| crystal | space group | case | theory | mean isomer shift against Ru metal [mm/s] |
|---|---|---|---|---|
| orthorhombic intermetallic La₂Ru₃ | Cmce, no. 64 | 99Ru Mössbauer resonance | DFT (r2SCAN) | 0.22 |